Calculated properties

Crystal; Case; Theory; Remark; Result
Na and B co-doped wurtzite ZnO (16.7% and 16.7% of cation sites, respectively); 0 GPa, Zn32Na8B8O48 quasirandom supercell, single configuration, one polar domain; DFT (r2SCAN); not checked against measurements; "elastic modulus C11 142 GPa; elastic modulus C12 77 GPa; elastic modulus C13 65 GPa; elastic modulus C33 136 GPa; elastic modulus C44 31 GPa"
polar orthorhombic (Pca21) ZrO2 with La on 3.12% of the cation sites and V on 3.12% of the cation sites; stress-free, one quasi-random Zr30LaVO64 cell, single domain, axis 1 the long one and 3 along the polarization as counted from fluorite; DFT-LDA; not checked against measurements; "elastic modulus C11 336 GPa; elastic modulus C22 368 GPa; elastic modulus C33 351 GPa; elastic modulus C23 126 GPa; elastic modulus C13 108 GPa; elastic modulus C12 136 GPa"
Sc- and V-codoped o-Hf0.5Zr0.5O2 (Pca2₁), Sc at 9.38% and V at 9.38% of the cation sublattice; zero stress, single Hf13Zr13Sc3V3O64 SQS, single domain, axis 1 ∥ long axis, axis 3 ∥ P (fluorite reference); DFT (PBEsol); not checked against measurements; "elastic modulus C11 271 GPa; elastic modulus C22 323 GPa; elastic modulus C33 333 GPa; elastic modulus C23 111 GPa; elastic modulus C13 70 GPa; elastic modulus C12 94 GPa"
polar Pca2₁ Hf0.75Zr0.25O2 containing Y on 12.5% of cation sites together with compensating O-site vacancies on 3.12% of O sites; zero stress, single Hf21Zr7Y4O62 SQS, single domain, axis 1 ∥ long axis, axis 3 ∥ P (fluorite reference); r2SCAN+rVV10; not checked against measurements; "elastic modulus C11 347 GPa; elastic modulus C22 384 GPa; elastic modulus C33 389 GPa; elastic modulus C23 133 GPa; elastic modulus C13 118 GPa; elastic modulus C12 149 GPa"